Simulation summary

At the r2SCAN+rVV10//rev-vdW-DF2 level, the splitting of surface-bound HF into fluorine and hydrogen adatoms on the (110) face of molybdenum precovered with 10.7 oxygen atoms per square nanometer (cell cross-section 1.12 nm^2) (remark: the same calculation in rev-vdW-DF2 missed its lab check on clean surfaces' barriers; the layer rearranges into a lower form than its reference; the layer has a lower arrangement that the search missed) shows an E$_{TS}$ − E(separately adsorbed products) of 2.12 eV.
According to DD-r2SCAN, a gallium-vacancy complex (GaSi–VSi) in Si (μ$_{tot}$(q = 0) = 1 μB, μ$_{tot}$(q = -1) = 2 μB) (remark: the spin is unsure; from an extrapolated curve; such barriers missed their lab check, and real ones can be far lower) has a classical electron capture barrier at charge 0 from the configuration coordinate diagram of 0.16 eV and a classical h⁺ capture barrier (CCD curve crossing, q$_{initial}$ = -1) of 0.69 eV.